First-principles data

Formula; Space group; Case; Theory; Remark; Result; experimental value
Al2AsInN2; P3m1; -; AM05; -; calculated E_gap 0.0 eV; -
Nb8Re; I4/mmm; -; WC; -; D(E) averaged from about 0.2 eV below to about 0.2 eV above EF 1.136 states/eV per atom; -
LaAu2ZnIn; P4/nmm; -; GGA-PBEsol; -; volume 22 A^3/atom; -
FeIr3Pd3Pt; Pmm2; -; GAM; -; magnetic moment per atom 0.6 μ_B/atom; -
ZrTiSi2Se2; P4mm; -; revTPSS; -; enthalpy of formation -1.1 eV per atom; -
Cl2IInLi2; I-42m; -; DFT-LDA; -; conduction-band effective mass 0.49 mₑ; -
Ag3CoCu2; C2/m; parallel spin alignment; DFT-LDA; -; magnetic moment per atom 0.3 μ_B/atom; -
BN4ScY2; I-4m2; -; GGA-PBEsol; -; "R(589 nm) 31.28 %; refractive index at 589 nm 3.067; extinction coefficient at 589 nm 1.145; refractive index at 193 nm 2.152; extinction coefficient at 193 nm 1.627"; -
C3F6; P-1; at 4 gigapascals; HSE06+D3(BJ); -; calculated minimum direct band gap 6.658 eV; -
Ge3Y5; P63/mcm; -; r²SCAN; -; "lattice parameter a 8.493 Å; c 6.439 Å; ρ_calc 5.469 g/cc; nearest-neighbor distance averaged over all atoms 2.956 Å"; a = 8.47, c = 6.35 Å (hexagonal), density = 5.4 g/cm³ (hexagonal)
Fe4GaIr2Sn; P-4m2; with the lattice vectors of Fe4Ir2GaGe; optB86b-vdW; -; calculated E_gap 0.0 eV; -
MoNb2TaW12; Fmmm; at 8 gigapascals; r²SCAN; -; "largest Ta–ligand distance in the first coordination shell 2.741 Å; volumetric strain -2.591 %"; -
Se3Zr; Cmcm; -; GFN1-xTB (tight binding); -; D(E) averaged from about 0.2 eV below to about 0.2 eV above EF 0.066 states/eV per atom; -
CoNb2Ru7; P3m1; -; HSE; doubtful; enthalpy of formation 0.1 eV per atom; -
GeMnZn; P4/nmm; -; WC; "not the ground state; doubtful: it includes the strain energy of another functional's geometry"; enthalpy of formation -0.1 eV per atom; -
NiSi3Zr; Cmmm; at 3 gigapascals; HISS+SOC; -; calculated E_gap 0.0 eV; -